compound  case  functional  remark  result
amorphous InGaZnO4  O atom (bonded to 1 In, 1 Ga and 2 Zn; 3.38 Å from the defect) at interstitial H (charge -1; as H on metal; nearest metals Zn at 1.6 Å, In at 1.9 Å, Zn at 2.6 Å, Ga at 3.0 Å and In at 3.3 Å)  HSE06 on r2SCAN geometries  such values missed their lab check; a learned potential made the glass; usually not the lowest form at this charge  quadrupole coupling C_Q of ¹⁷O 3.47 MHz
amorphous In-Ga-Zn-O (In:Ga:Zn = 2:2:1)  O atom (bonded to 1 In and 2 Ga; 2.90 Å from the defect) at interstitial H (charge +1; as a hydroxyl; nearest metals Ga at 2.4 Å, Zn at 2.6 Å, In at 2.7 Å, Ga at 2.8 Å and In at 2.9 Å)  DFT (r2SCAN)  such values missed their lab check; a learned potential made the glass  quadrupole coupling C_Q of ¹⁷O 5.30 MHz; field-gradient asymmetry η 0.35